DFT results

r2SCAN+rVV10 with HSE06 band edges gives As on Se's site in As2Se3 in P-1 (site 2i at 0.23 0.38 0.24) a transition level above valence band (+1/0) of 0.48 eV, a transition level below conduction band (+1/0) of 1.42 eV, a transition level above valence band (0/-1) of 0.89 eV and a transition level below conduction band (0/-1) of 1.01 eV.
PBE0 predicts that N on O's site next to N on O's site in rutile GeO2 in P42/mnm (remark: the host may rearrange around N_O–N_O(+4)) has a transition level above valence band (+4/+3) of 1.11 eV.
r2SCAN with HSE06 band edges gives F on S's site in Mg2ZnS3 in Cc (site 4a at 0.38 0.24 0.62) a transition level above valence band (+1/0) of 3.27 eV, a transition level below conduction band (+1/0) of 0.83 eV, a transition level above valence band (0/-1) of 3.28 eV and a transition level below conduction band (0/-1) of 0.82 eV.
DD-RSH-CAM predicts that the H interstitial in Ag$_2$S$_3$Te in No. 9 (remark: further charges may be stable) has a transition level above valence band (+1/-1) of 1.64 eV and a transition level below conduction band (+1/-1) of 0.94 eV.
DD-RSH-CAM predicts that In on Cd's site in CdZnS2 in Pmc21 (remark: further charges may be stable) has a transition level above valence band (+1/0) of 3.22 eV and a transition level below conduction band (+1/0) of 0.03 eV.
hybrid DFT (HSE06) gives the Ni self-interstitial in BaNiO2 in #63 a transition level above valence band (+1/0) of 1.51 eV, a transition level below conduction band (+1/0) of 1.17 eV, a transition level above valence band (0/-3) of 1.65 eV and a transition level below conduction band (0/-3) of 1.03 eV.
r2SCAN+rVV10 with HSE06 band edges gives a vanadium-on-Zr substitution in perovskite BaS$_3$Zr a transition level above valence band (+1/0) of 0.86 eV, a transition level below conduction band (+1/0) of 0.95 eV, a transition level above valence band (0/-1) of 0.99 eV, a transition level below conduction band (0/-1) of 0.82 eV, a transition level above valence band (-1/-2) of 1.50 eV and a transition level below conduction band (-1/-2) of 0.31 eV.
r2SCAN+rVV10 with HSE06 band edges gives a Li-on-Sr substitution in Bi$_2$Mg$_2$Sr in No. 164 a transition level above valence band (0/-1) of 0.02 eV and a transition level below conduction band (0/-1) of 1.10 eV.
hybrid DFT (HSE06) predicts that a Mg-on-Ga substitution in AlGaP$_2$ in No. 160 has a transition level above valence band (0/-1) of 0.07 eV and a transition level below conduction band (0/-1) of 2.19 eV.
r2SCAN with HSE06 band edges gives a Sb-on-Ge substitution in GeNbRh in No. 216 (remark: further charges may be stable) a transition level above valence band (+1/0) of 1.34 eV and a transition level below conduction band (+1/0) of 0.00 eV.
r2SCAN with HSE06 band edges gives a Mg antisite on the Si site in modified spinel Mg$_2$O$_4$Si (remark: further charges may be stable) a transition level above valence band (-1/-2) of 2.84 eV and a transition level below conduction band (-1/-2) of 3.79 eV.
hybrid DFT (HSE06) predicts that a F-on-O substitution in O$_6$SrV$_2$ in No. 12 (4i position, fractional coordinates 0.32, 0, 0.85) (remark: The perfect crystal gains by a distortion that a defect or a carrier set off in another calculation, so it is probably unstable at 0 K, and these numbers are for the undistorted form) has a transition level above valence band (+1/0) of 2.05 eV and a transition level below conduction band (+1/0) of 1.95 eV.
r2SCAN with HSE06 band edges gives the H interstitial in AsPSnZn in No. 24 a transition level above valence band (+1/-1) of 0.98 eV and a transition level below conduction band (+1/-1) of 0.16 eV.
DD-RSH-CAM predicts that Li on Sr's site in Ruddlesden-Popper Sr2SnO4 in I4/mmm has a transition level above valence band (+1/0) of 1.86 eV, a transition level below conduction band (+1/0) of 4.17 eV, a transition level above valence band (0/-1) of 2.25 eV and a transition level below conduction band (0/-1) of 3.78 eV.
hybrid DFT (HSE06) gives C on N's site next to S on N's site in wurtzite AlN in P63mc a transition level above valence band (+2/+1) of 0.40 eV, a transition level below conduction band (+2/+1) of 5.20 eV, a transition level above valence band (+1/0) of 1.35 eV and a transition level below conduction band (+1/0) of 4.25 eV.
hybrid DFT (HSE06) predicts that a F-on-O substitution in beta-O$_2$Pt in No. 58 (remark: further charges may be stable) has a transition level above valence band (+1/0) of 1.45 eV and a transition level below conduction band (+1/0) of 0.59 eV.
hybrid DFT (HSE06) gives Ca on Ag's site in CaAcAgTe3 in P21/m a transition level above valence band (+1/0) of 1.45 eV and a transition level below conduction band (+1/0) of 0.03 eV.
r2SCAN+rVV10 with HSE06 band edges predicts that an As-on-P substitution in CaP$_2$Sr in No. 189 (2e site (0, 0, 0.19)) has a transition level above valence band (0/-1) of 0.98 eV and a transition level below conduction band (0/-1) of 0.16 eV.
DD-RSH-CAM gives Te vacancy in SnTe in Pnma (remark: further charges may be stable) a transition level above valence band (+2/0) of 0.24 eV and a transition level below conduction band (+2/0) of 0.11 eV.
hybrid DFT (HSE06) gives S on O's site in cerussite (PbCO3) in Pnma (site 4c at 0.1 0.25 0.59) a transition level above valence band (+1/0) of 0.91 eV and a transition level below conduction band (+1/0) of 3.72 eV.
r2SCAN with HSE06 band edges gives a Cl-on-O substitution in O$_3$Sr in No. 41 (Wyckoff site 8b, x = 0.12, y = 0.14, z = 0.62) (remark: further charges may be stable) a transition level above valence band (0/-1) of 1.99 eV and a transition level below conduction band (0/-1) of 2.49 eV.
r2SCAN with HSE06 band edges predicts that a S antisite on the Zn site in S$_2$TeZn$_3$ in No. 9 (4a site at (0.04, 0.4, 0.03)) has a transition level above valence band (+1/0) of 0.54 eV, a transition level below conduction band (+1/0) of 2.04 eV, a transition level above valence band (-1/-2) of 1.66 eV and a transition level below conduction band (-1/-2) of 0.91 eV.
r2SCAN with HSE06 band edges predicts that a Cl-on-O substitution in thortveitite-type O$_7$Sc$_2$Si$_2$ (Wyckoff position 2c at (0, 0, 0.5)) has a transition level above valence band (+1/0) of 5.51 eV and a transition level below conduction band (+1/0) of 0.88 eV.
r2SCAN+rVV10 with HSE06 band edges gives a F-on-S substitution in AgK$_5$O$_2$S in No. 123 (remark: further charges may be stable) a transition level above valence band (+1/0) of 2.69 eV and a transition level below conduction band (+1/0) of 0.24 eV.